- 4H-SiC in P6₃mc, defect pair of vanadium at the silicon position and phosphorus at the carbon position, 4H polytype, charge 0, spin 1, on the quasi-cubic site of C and the quasi-cubic site of Si, about C3v symmetry, nucleus: C with 3 Si at 1.84 Å and 1 V at 1.99 Å, 1.99 Å from the atom with the most spin, mean of 3 alike: r2SCAN on HSE06 geometries (remark: in a test radical the isotropic part was over 25% off the all-electron value) isotropic ¹³C hyperfine coupling constant -8.44 MHz, b(¹³C) (where A∥ = a + 2b) 1.64 MHz